triclinic BaMn₂F₈ (P1̄) by r²SCAN+rVV10 → density ρ 4.18 g cm⁻³, atomisation energy per atom 4.71 eV/atom
orthorhombic CuAuI₂ (Ibam) by r²SCAN+rVV10 → computed bandgap 1.70 eV
orthorhombic Ti₃AlB₂ (Pmmm) by r2SCAN meta-GGA → bulk modulus of elasticity 160 GPa, modulus of rigidity 110 GPa, Young modulus 269 GPa
rhombohedral SnSbAs₂ (R3m) by r2SCAN meta-GGA → density ρ 6.27 g cm⁻³, energy relative to the most stable decomposition products 48 meV/atom, atomisation energy per atom 2.88 eV/atom, electronic density of states at the Fermi level N(EF) 0.39 per eV per atom
rhombohedral Ca₂BC₂N₂(CN) (R3m) by r²SCAN+rVV10 → density ρ 1.90 g cm⁻³, energy relative to the most stable decomposition products 631 meV/atom, atomisation energy per atom 5.66 eV/atom
monoclinic LiInP₂O₇ (lithium indium pyrophosphate) (P2₁) by HSE06 hybrid DFT → magnetic moment 0.00 μ_B/atom
monoclinic HfZrNiP (P2₁/m) by r2SCAN meta-GGA → density ρ 9.10 g cm⁻³, energy relative to the most stable decomposition products -14 meV/atom, atomisation energy per atom 6.10 eV/atom, electronic density of states at the Fermi level N(EF) 0.47 per eV per atom
monoclinic Cs₂AgF₅ (C2/m) by r2SCAN meta-GGA → magnetic moment 0.00 μ_B/atom